Computed values

* 4H-silicon carbide, As–N complex (As<sub>Si</sub>–N<sub>C</sub>), 4H polytype, charge +1, spin 1/2, on the hexagonal site of C and the quasi-cubic site of Si, about Cs symmetry, nucleus: Si with 4 C at 1.88 Å, 3.03 Å from the atom with the most spin: HSE06 ∫(ρ↑ − ρ↓) dV over the atom's Voronoi cell 0.021 electrons, s-orbital spin population in the atom's PAW sphere 0.002 electrons, p-orbital spin population in the atom's PAW sphere 0.003 electrons, d-orbital spin population in the atom's PAW sphere 0.006 electrons
* monoclinic hafnium dioxide (P2<sub>1</sub>/c), C–vacancy complex (C<sub>O</sub>–V<sub>O</sub>), charge -1, spin 1/2, on the O site with 4 Hf at a mean 2.20 Å and the O site with 3 Hf at a mean 2.08 Å, about C1 symmetry, nucleus: Hf with 6 O at 2.03 to 2.24 Å, with the most spin: PBEsol on HSE06 geometries ∫(ρ↑ − ρ↓) dV over the atom's Voronoi cell 0.297 electrons